Calculated properties

clean tungsten (110) surface, MoCl5 adsorbed on a full inhibitor layer of butylsilane (bound by SiH3(nBu) → SiC4H11* + ½ H2; 4.7 per nm²), 1.48 nm² cell, gas at 10 Pa by transition-state theory on rev-vdW-DF2//r2SCAN+rVV10 (remark: not checked against measurements; the adsorbed precursor is ionized, so this holds only at about one per cell; with estimated vibrations) -> lg θeq for molecular adsorption at 400 °C, with no reactions considered -5.6